formula & system & method & remark & elastic stiffness C$_{44}$ [GPa] & elastic stiffness C$_{55}$ [GPa] & elastic stiffness C$_{66}$ [GPa] \\
\hline
polar orthorhombic Hf$_{0.25}$Zr$_{0.75}$O$_2$ with Si substituting for 6.25% of the cations & stress-free, one quasi-random Zr23Hf7Si2O64 cell, single domain, axis 1 the long one and 3 along the polarization as counted from fluorite & LDA & not checked against measurements; a more distorted form of the stress-free polar phase is lower & 75 & 55 & 100 \\
Pca2_1 HfO$_2$:Sr with 3.12% Sr on the cation sublattice and 1.56% compensating plus 1.56% uncompensated V_O on the O sublattice & stress-free, one quasi-random Hf31SrO62 cell, single domain, axis 1 the long one and 3 along the polarization as counted from fluorite & HSE06 & not checked against measurements & 93 & 81 & 119 \\